First-principles data

Crystal, Symmetry, Case, Theory, Remark, Result
Ba2YTaO6, I4/m, Ti on Ta's site, r2SCAN with HSE06 band edges, -, emission width at 300 K (electron capture at charge 0) 0.69 eV
m-ZrO2, -, interstitial Mg atom, hybrid DFT (HSE06), further charges may be stable, emission width at 300 K (hole capture at charge +1) 0.63 eV
cation-ordered rock-salt Li3NbO4, -, "Cl incorporated on the O sublattice, 24g (0.12, 0.12, 0.64)", hybrid DFT (HSE06), -, emission width at 300 K (hole capture at charge 0) 0.74 eV
B-Ta2O5, -, interstitial Pt atom, r2SCAN with HSE06 band edges, further charges may be stable, emission width at 300 K (electron capture at charge +1) 0.65 eV
AsS, Pbcn, "Br incorporated on the S sublattice, 8d site (0.13, 0.12, 0.45)", r2SCAN+rVV10 with HSE06 band edges, -, emission width at 300 K (hole capture at charge 0) 0.37 eV
BaSi4O9, P-6c2, "O vacancy, site 12l at 0.11 0.44 0.11", r2SCAN with HSE06 band edges, further charges may be stable, emission width at 300 K (electron capture at charge +1) 0.90 eV
PtS2, R-3m, Br incorporated on the S sublattice, r2SCAN+rVV10 with HSE06 band edges, -, emission width at 300 K (hole capture at charge 0) 0.35 eV
PtO2, P63mc, "F on O's site, site 2a at 0 0 0.11", r2SCAN+rVV10 with HSE06 band edges, -, emission width at 300 K (electron capture at charge +1) 0.35 eV
Ba2TiSnO6, Fm-3m, interstitial H, r2SCAN with HSE06 band edges, further charges may be stable, emission width at 300 K (hole capture at charge 0) 0.66 eV
MgTi2O2(PO4)2, P21/c, interstitial Mg, r2SCAN with HSE06 band edges, further charges may be stable, emission width at 300 K (hole capture at charge +1) 0.62 eV
BaBe2Si2O7, Pmn21, Ba vacancy, r2SCAN with HSE06 band edges, -, emission width at 300 K (electron capture at charge -1) 0.86 eV
β-Ga2O3, C2/m, "C on O's site, site 4i at 0.5 0 0.76", r2SCAN with HSE06 band edges, further charges may be stable, emission width at 300 K (electron capture at charge +1) 0.81 eV